At the HSE06 on r2SCAN geometries level, the recoil ejection of AlF from the surface of restructured form of amorphous Al$_{2}$O$_{3}$ with OH, subsequently with OH swapped for F at 5.4/nm² (kick away from the surface along its normal, on AlF as a whole, 2 Al-O and 2 Al-F anchoring bonds, Al 1.39 Å below the topmost atom, 1.11 nm² cell, 0 K) (remark: not checked against measurements; a learned potential made the glass) shows a single-point removal energy of neutral AlF with no geometry optimization of 12.84 eV. According to r2SCAN with half a core hole, an O atom (of a hydroxyl; neighbours Zn at 1.97 Å (which has 4 O), In at 2.11 Å (5 O); H at 0.967 Å; 0.97 Å from the defect) at interstitial H (charge +1; as a hydroxyl; nearest metals Zn at 2.5 Å, In at 2.6 Å, Ga at 2.6 Å, In at 3.3 Å and Ga at 3.4 Å) in a-InGaZnO (In:Ga:Zn = 4:2:3) (remark: such values missed their lab check; a learned potential made the glass; includes a lasting rearrangement of the glass) has a defect-induced shift of the same atom's O K-edge onset of 1.46 eV and an O K-edge NEXAFS centroid shift referenced to the same atom without the defect of 1.15 eV. At the RPBE on rescaled r2SCAN geometries level, a free-standing 1.1 nm thick (100) film of CoSi (space group P213) (20 atomic layers, both faces Co/Si-terminated and cut 0.87 Å above the next Co/Si layer, with 5.2 N atoms/nm² adsorbed in an ordered layer on the top face, 300 K, current along the more conductive in-plane <100> axis) (remark: not checked against measurements; functionals differ widely on its moments) shows a ballistic conductance per unit width for a Fermi level shift of -0.2 eV of 3.96 G₀/nm, a ballistic conductance per unit width for a Fermi level shift of -0.1 eV of 3.45 G₀/nm, a ballistic conductance per unit width for a Fermi level shift of +0.1 eV of 3.54 G₀/nm and a ballistic conductance per unit width for a Fermi level shift of +0.2 eV of 3.75 G₀/nm. At the PBEsol on HSE06 geometries level, Ca$_{Hf}$-Nb$_{Hf}$ in m-HfO$_{2}$ (charge -2, spin 1/2, about C1 symmetry, nucleus: Nb with 7 O at 1.95 to 2.27 Å, part of the defect and with the most spin) (remark: transition-metal guests' couplings missed their lab check; much of the isotropic part may be the PAW potential's error; the PAW potential put a test molecule's isotropic part far off; the orbital term is left out, and may be large) shows an A$_{iso}$(⁹³Nb) of -143 MHz. At the binary-encounter-Bethe (BEB) theory on G0W0 levels//ωB97X-D3(BJ) level, gaseous AsMe2(NHMe) (name: dimethyl(methylamino)arsine) (remark: this method missed its lab check) shows a peak value of the total electron ionisation cross-section Q$_{ion}$ of 16.6 Å². According to r2SCAN+rVV10, the reaction O-SiMe2(OMe)* + H2O → O-SiMe2(OH)* + MeOH (co-reactant's ligand exchange; following O-H* + SiMe2(OMe)2 → O-SiMe2(OMe)* + MeOH; the grafted Si is bonded to one O of the surface) on α-cristobalite SiO2(101) with 4.9 single silanols per nm² (1.63 nm² cell) has a ΔZPE (adsorbed reactants → transition state) of -0.07 eV, a zero-point energy correction to the transition-state energy relative to the separated reactants of 0.04 eV, a ZPE correction to E$_{ads}$ (before reaction) of 0.11 eV and a vibrational zero-point energy of the separated products relative to the separated reactants of 0.11 eV. At the r2SCAN+rVV10 level, a surface O atom (bonded to H and 2 La, and to Ta of the adsorbate; 0.1 Å above the adsorbate-free surface's top heavy atom) beside the adsorbed product of the step O-Ta(NtBu)(NEt2)2* + H2O → O-Ta(NtBu)(NEt2)(OH)* + HNEt2 (earlier: Ta(NtBu)(NEt2)3 binds at O-H and loses NEt2 as HNEt2) on hydroxylated hexagonal La$_{2}$O$_{3}$(0001) (10.0 OH/nm²) (coverage 0.83 × 10¹⁴ cm⁻²) (remark: one of several forms of this termination; the surface is metastable, as it has a lower form; the product may have lower forms) shows a length of the O–H bond of 0.96 Å, a minimum O–La bond length of 2.58 Å, a maximum bond distance r$_{max}$(O–La) of 2.59 Å and an O(surface)-Ta(adsorbate) bond distance of 2.21 Å. At the HSE06 level, H interstitial in 4:1:1 (In:Ga:Sn) amorphous In-Ga-Sn oxide (155-atom supercell, sample 3) (remark: a learned potential made the glass; the activation energy is too high, to judge by measurements on In-Ga-Zn oxides; the highest saddle's energy is only estimated) shows a minimax barrier for long-range diffusion starting at the lowest-energy site, charge state +1 of 1.31 eV. According to r2SCAN+rVV10 with HSE06 band edges, the Fe$_{Mg}$ defect in tetragonal ordered Mg$_{0.5}$Zn$_{0.5}$Se (space group #115) (alloy with ordered site occupancies) (remark: a charge may not be stable; this method missed its lab check) has a lower limit of the stable charge states of -1 e. According to HSE06, the Mo$_{i}$ defect in zircon-type ZrSiO$_{4}$ (remark: a lower state may be missing; less sure for a partly filled d or f shell; a charge may not be stable; the host's gap may be too narrow; this method missed its lab check) has a transition level (5+/4+) above E$_{v}$ of 2.04 eV, a transition level (5+/4+) below E$_{c}$ of 4.42 eV, a transition level (4+/3+) above E$_{v}$ of 2.09 eV and a transition level (4+/3+) below E$_{c}$ of 4.37 eV. According to r2SCAN, the N$_{O}$ defect in cubic In$_{2}$O$_{3}$ (total magnetic moment 1 μB for q = 0 and 0 μB for q = -1) (remark: such barriers missed their lab check, and real ones can be far lower) has a ΔE$_{b}$ for electron capture, q = 0 (classical, from potential energy curves along the configuration coordinate) of 0.07 eV and an electron capture barrier from Marcus theory (initial charge state 0) of 0.06 eV. At the r2SCAN level, an O atom (neighbours Ga at 1.91 Å (which has 4 O), Zn at 2.06 Å (3 O), Ga at 2.08 Å (5 O), In at 2.16 Å (5 O); 2.48 Å from the defect) at interstitial H (charge -1; as H on metal; nearest metals Zn at 1.6 Å, Ga at 1.8 Å, Ga at 2.4 Å, Ga at 2.8 Å and Ga at 2.9 Å) in a-InGaZnO (In:Ga:Zn = 1:4:1) (remark: such values missed their lab check; a learned potential made the glass; usually not the lowest form at this charge; includes a lasting rearrangement of the glass) shows an oxygen-17 quadrupolar coupling C_Q of -1.78 MHz and an electric-field-gradient (EFG) asymmetry η of 0.24.